Calculated properties

Crystal & Symmetry & Theory & c44 [GPa] & Poisson's ratio ν_H in the Hill approximation \\
\hline
Au3Hf2 & P4/nmm, No. 129 & MACE-MPA-0 (machine-learned potential) & 63.87 & 0.387 \\